Simulation summary

Calculations on holes in LaNbO4 in I41/a with HSE06 + SOC yield a Seebeck coefficient at 600 K (doping 1e+18 per cm³) of 829 μV/K, a Seebeck coefficient at 600 K (doping 1e+19 per cm³) of 631 μV/K, a Seebeck coefficient at 600 K (doping 1e+20 per cm³) of 432 μV/K and a Seebeck coefficient at 600 K (doping 1e+21 per cm³) of 234 μV/K.
With r2SCAN, we obtain for Ta3Cr3N in Fd-3m a mean on site force constant (Ta) of 254 N/m, a mean on site force constant (Cr) of 188 N/m and a mean on site force constant (N) of 264 N/m.
Calculations on Cu(AsF6)F in Imma with r2SCAN yield a rms displacement along one axis at 298 K (Cu) of 0.120 Å, a rms displacement along one axis at 298 K (As) of 0.137 Å and a rms displacement along one axis at 298 K (F) of 0.177 Å.
With r2SCAN, we obtain for LiNdSn in P6_3mc a highest mode slope of 8.8 cm-1/GPa, a highest mode Gruneisen parameter of 1.14, a least Gruneisen parameter of modes from 50 cm-1 of 0.7 and a bulk modulus of 52 GPa.